α-quartz SiO2 (P3221), Hf on Si's site next to a vacancy of O, charge +1, spin 1/2, about C1 symmetry, nucleus: Hf with 3 O at 1.88 Å, part of the defect, 3.02 Å from the atom with the most spin
functional: r²SCAN on HSE06 geometries
remark: this charge is never the stable one
Voronoi spin population of the atom: 0.284 electrons

monoclinic hafnia, Ni interstitial defect (Ni_i), charge +1, spin 1/2, about Ci symmetry, nucleus: Hf with 7 O at 2.08 to 2.24 Å and 1 Ni at 2.48 Å, 2.48 Å from the atom with the most spin, mean of 2 alike
functional: DD-PBE0 on HSE06 geometries
Voronoi spin population of the atom: -0.013 electrons

4H-SiC (P63mc), B on C's site, 4H polytype, charge 0, spin 1/2, on the quasi-cubic site of C, about C1 symmetry, nucleus: Si with 3 C at 1.89 to 1.90 Å and 1 B at 1.92 Å, 1.92 Å from the atom with the most spin, mean of 2 alike
functional: PBEsol on HSE06 geometries
Voronoi spin population of the atom: 0.005 electrons

diamond cubic Si (Fd-3m), Pt on Si's site next to interstitial H, charge 0, spin 1/2, about Cs symmetry, nucleus: Si with 4 Si at 2.35 to 2.36 Å, 5.94 Å from the atom with the most spin, mean of 2 alike
functional: r²SCAN on HSE06 geometries
Voronoi spin population of the atom: 0.033 electrons